First-principles data

crystal, symmetry, method, result
LiMgGe, F-43m, DFT (r2SCAN), D_calc 2.79 g/cm3; energy above the convex hull of competing phases 156 meV atom⁻¹; cohesive energy (E_coh) 2.60 eV atom⁻¹; total DOS at the Fermi energy 0.55 per eV per atom
BaEu2SiO5, I4/mcm, DFT (r2SCAN), D_calc 6.92 g/cm3; energy above the convex hull of competing phases 25 meV atom⁻¹; cohesive energy (E_coh) 5.99 eV atom⁻¹
NaZr2Te3, R3m, DFT-PBEsol, D_calc 6.38 g/cm3; total DOS at the Fermi energy 0.59 per eV per atom
Rb2Ge2O5, R32, r2SCAN+rVV10, D_calc 3.83 g/cm3; cohesive energy (E_coh) 4.60 eV atom⁻¹